compound & space group & method & ΔE_f [eV/atom] & experiment \\
\hline
VWO4 & Pbcn & hybrid DFT (HSE06) & -2.29 & - \\
Y5Ti3N8 & R-3m & DFT (r2SCAN) & -1.81 & - \\
perovskite UBaS3 & - & DFT (r2SCAN) & -2.13 & - \\
ZnCu3 & I4/mmm, tetragonal & DFT (r2SCAN) & -0.07 & ZnCu3 (phase not stated): formation enthalpy -30.1 kJ/mol (298 K) \\